| crystal | symmetry | case | method | remark | result |
|---|---|---|---|---|---|
| 3C-SiC | F-43m | B on C's site, charge -1 | PBEsol | - | onsite force constant Φii of the boron atom along any direction 25.6 eV/Å² |
| indium gallium zinc oxide | #160 | indium-site boron (B_In), host modeled as ordered, neutral charge state, relaxed off-site geometry similar to B_i + neighboring vacancy | HSE06 | its small supercell probably lowers the symmetry | minimum principal value of the onsite force-constant tensor Φii of the boron atom 16.6 eV/Å²; middle eigenvalue of the on-site force-constant matrix of B 38.0 eV/Å²; on-site spring constant k_max of boron in the direction of greatest stiffness 38.1 eV/Å² |